Calculated properties

Compound & Space group & System & Method & Remark & Isotropic hyperfine parameter a for zirconium-91 [MHz] \\
\hline
monoclinic ZrO2 & P21/c & Cl_O-H_i associate, charge +1, spin 1/2, on the O site with 3 Zr at a mean 2.09 Å, about C1 symmetry, nucleus: Zr with 6 O at 2.11 to 2.27 Å and 1 Cl at 2.44 Å, with the most spin & PBEsol on HSE06 geometries & hardly checked against measurements for such a metal; this charge is never the stable one; much of the isotropic part may be the PAW potential's error; the isotropic part is numerically unsure by about 3 MHz; the orbital term is left out, and may be large; the isotropic part lacks core polarization & 50.7 \\
HfZrO4 & Pc & La_Hf-Ti_Hf associate, polar orthorhombic phase, Hf and Zr in alternate (001) planes, charge 0, spin 1/2, about C1 symmetry, nucleus: Zr with 7 O at 2.03 to 2.24 Å, 3.21 Å from the atom with the most spin & DD-PBE0 on HSE06 geometries & hardly checked against measurements for such a metal; a lower, rearranged state exists; the isotropic part is numerically unsure by about 3 MHz; the isotropic part lacks core polarization & 3.17 \\